Within DFT (PBE), rhombohedral Zr2V3N5 (R-3m, rhombohedral) (under uniaxial strain of -2.25% in the [0001] direction, other dimensions fixed) is found to have a calculated band gap of 0.0 eV.
hexagonal CdSc2PbO6 (P-6m2, hexagonal) was studied in DFT-LDA, where its calculated band gap equals 0.0 eV.
Within HSE06@PBE, rhombohedral PbCaF4 (R-3m, rhombohedral) is found to have a calculated band gap of 5.9 eV.
Within PBE0@PBE, monoclinic ZrSnS2Se2 (C2, monoclinic) (under uniaxial strain of +3% in the [010] direction, other dimensions fixed) is found to have a calculated band gap of 2.7 eV.
TaSnS4 (P2/m) was studied in PBE+D3(BJ), where its calculated band gap equals 0.0 eV.
trigonal Rb2PtC2 (P-3m1, trigonal) (in the K2PtC2 lattice) was studied in DFT-LDA, where its calculated band gap equals 1.2 eV.
Within r2SCAN meta-GGA, orthorhombic Ge2N2O (Cmc21, orthorhombic) (in the Ti2N2O lattice) is found to have a calculated band gap of 1.6 eV.
Within HSE06 hybrid DFT, a sheet of HfSe2 (on the lattice of HfS2) is found to have a calculated band gap of 0.7 eV.
Within vdW-DF-cx, CdZnBi4 (F222) is found to have a calculated band gap of 0.0 eV.
orthorhombic Sn3GeO8 (Cmmm, orthorhombic) (under uniaxial strain of -3% in the [001] direction, other dimensions fixed) was studied in HSE06@PBE, where its calculated band gap equals 2.8 eV.
Within GW (G₀W₀@LDA), cubic Cu4OS (P-43m, cubic) (under uniaxial strain of +2% in the [111] direction, other dimensions fixed) is found to have a calculated band gap of 1.8 eV.
Within optB88-vdW, orthorhombic Ta3Nb2N5 (Amm2, orthorhombic) ((001) in-plane biaxial strain of +1%) is found to have a calculated band gap of 0.0 eV.
monoclinic InAlN2 (Cm, monoclinic) (-1.5% [100] uniaxial strain) was studied in HSE06+D3(BJ), where its calculated band gap equals 2.5 eV. Measurements on Al0.5In0.5N (alloy, wurtzite, P63mc) find an optical gap of 2.56 eV (film, sputtered on sapphire, degenerate n-type 10^20-10^21 cm-3, Burstein-Moss shifted).
Ge2SiN4 (Cc) (+2.4% biaxial strain in the (001) plane) was studied in GLLB-SC, where its calculated band gap equals 3.5 eV.
tetragonal Ag2GaVTe4 (I-4, tetragonal) (+3% [001] uniaxial strain) was studied in DFT-LDA, where its calculated band gap equals 0.0 eV.
orthorhombic Ge2CO6 (C222, orthorhombic) was studied in HSE06 hybrid DFT, where its calculated band gap equals 5.2 eV.
Within PBE+D3, hexagonal In2SeS (P-6m2, hexagonal) (0% unlike-species pairs, P-6m2 ordering) is found to have a calculated band gap of 0.5 eV.
monoclinic CdZnMo2O8 (P2, monoclinic) ((100) in-plane biaxial strain of +0.8%) was studied in WC, where its calculated band gap equals 2.0 eV.
Within HSE06@PBE, orthorhombic W2MoO9 (Cmmm, orthorhombic) ([001]–[010] shear strain: +0.75%) is found to have a calculated band gap of 1.9 eV.
trigonal AlScInN3 (P3m1, trigonal) was studied in HSE06 hybrid DFT, where its calculated band gap equals 2.9 eV.
Within B3LYP, monoclinic SnSiO4 (P21, monoclinic) is found to have a calculated band gap of 5.2 eV.
Within r2SCAN meta-GGA, monoclinic Sn3SiO8 (C2/m, monoclinic) ((001) in-plane biaxial strain of +0.5%) is found to have a calculated band gap of 2.0 eV.
Within DFT (PBE), Na3AuO3 (P42/mnm) is found to have a calculated band gap of 2.0 eV.
Within HSE06+D3(BJ)-ATM, monoclinic In3Li5O4 (Cm, monoclinic) is found to have a calculated band gap of 0.0 eV.
YNi5 (P6/mmm) was studied in DFT-LDA, where its calculated band gap equals 0.0 eV. When YNi5 (P6/mmm) is measured, the band gap is 0 eV (Haucke compound, a metal, no gap).
trigonal TiSiC2 (P3m1, trigonal) ((0001) in-plane biaxial strain of -1.5%) was studied in optB88-vdW, where its calculated band gap equals 1.1 eV.
Within HSE06@PBE, rhombohedral SrZrO2 (R3m, rhombohedral) is found to have a calculated band gap of 0.9 eV.
Within HSE06 hybrid DFT, Sn2Ge2SeS2Te (P1) is found to have a calculated band gap of 0.7 eV.
Within HSE06@PBE, tetragonal CaHCl (P4/nmm, tetragonal) is found to have a calculated band gap of 5.2 eV.
cubic InN (+2% [111] uniaxial strain) was studied in HSEsol, where its calculated band gap equals 0.3 eV. As measured, unstrained InN (zincblende, F-43m) has a band gap of 0.61 eV (direct).
Within DFT (PBEsol), trigonal ScGaP2 (P3m1, trigonal) is found to have a calculated band gap of 0.9 eV.
Within DFT (PBEsol), Ta6AsP5 (P-62m) is found to have a calculated band gap of 0.0 eV.